Computed values

crystal	system	theory	remark	effective coordination number of Ge	largest displacement of Ge from its ideal site [Å]	largest displacement of O from its ideal site [Å]
anatase-structured TiO2–GeO2 ordered as a (001) superlattice	periodic 2/1 stack of cation planes, vanishing stress tensor, sp. gr. C2/c	r2SCAN+rVV10	not checked against measurements	6	0.04	0.12